First-principles data

transition-state theory on rev-vdW-DF2//r²SCAN+rVV10 gives the reaction [C6H5N]H* + Y(MeCp)3 → [C6H5N]Y(MeCp)2* + MeCpH (Y(MeCp)3 = tris(methylcyclopentadienyl)yttrium) at a full inhibitor layer of aniline (bound by aniline → C6H6N* + ½ H2; 4.5 per nm²), less one molecule per cell, on clean TiN(100) (surface cell area 1.78 nm², p = 10 Pa) (remark: not checked against measurements; from a constrained structure, not a true saddle; the final products' energy is unknown; with estimated vibrations) a log10 of the net rate per site in s⁻¹ at 150 °C, for this reaction in the absence of competing ones of -40.9, a log10 of the net rate per site in s⁻¹ at 250 °C, for this reaction in the absence of competing ones of -33.6 and a log10 of the net rate per site in s⁻¹ at 350 °C, for this reaction in the absence of competing ones of -28.5.

r²SCAN+rVV10 predicts that the reaction [C6H6N]* + MoCl5 → Cl* + [C6H6N]MoCl4* at a full inhibitor layer of aniline (bound by aniline → C6H6N* + ½ H2; 3.3 per nm²) on clean ruthenium (10-10) surface (0.92 nm² of surface per supercell) (remark: not checked against measurements; r2SCAN+rVV10's magnetism here may be an artefact) has a reaction energy with the products still adsorbed, referenced to the separated reactants of -1.84 eV.

optB88-vdW//r²SCAN+rVV10 gives the reaction C6H18NSi2* → CH2* + C5H16NSi2* at a full inhibitor layer of hexamethyldisilazane (bound by SiMe3(NHSiMe3) → Si2C6H18N* + ½ H2; 2.0 per nm²) on clean tungsten (110) surface (1.48 nm² of surface per supercell) (remark: r2SCAN+rVV10 missed its lab check on layers' densities and losses; some of the layer's molecules broke further as it was packed) an activation energy E_a of 0.24 eV.

rev-vdW-DF2//r²SCAN+rVV10 predicts that Mo(C6H6)2 adsorbed on bare Cu(111) (0.88 nm² cell) (remark: this method missed its lab check on desorption; a structure isn't fully relaxed) has a ΔE_ads for the molecularly adsorbed state (negative = stable) of -0.92 eV.

transition-state theory on optB88-vdW//r²SCAN+rVV10 gives B2H6 adsorbed on amorphous HfO2 surface with an OH density of 6.7 nm⁻² (1.19 nm² of surface per supercell) (remark: not checked against measurements; one patch of a glass that a learned potential made) an Arrhenius E_des for intact molecular desorption at 250 °C of 0.51 eV, a base-10 logarithm of the rate constant for desorption of the intact molecule in s⁻¹ at 150 °C of 9.1, a base-10 logarithm of the rate constant for desorption of the intact molecule in s⁻¹ at 250 °C of 10.3, a base-10 logarithm of the rate constant for desorption of the intact molecule in s⁻¹ at 350 °C of 11.1 and a base-10 logarithm of the rate constant for desorption of the intact molecule in s⁻¹ at 450 °C of 11.6.

rev-vdW-DF2//r²SCAN+rVV10 predicts that the reaction Mo(PhEt)2 → Mo(PhEt)* + PhEt (Mo(PhEt)2 = bis(ethylbenzene)molybdenum) on Cl-covered α-cristobalite SiO2(101) (Cl coverage 4.9 nm⁻²) (1.63 nm² of surface per supercell) (remark: r2SCAN+rVV10 missed its lab check on barriers; a higher saddle may lie on the way; a lower path may exist) has an activation energy from the adsorbed state of 2.57 eV and a transition-state level, with the zero of energy at the separated reactants of 1.99 eV.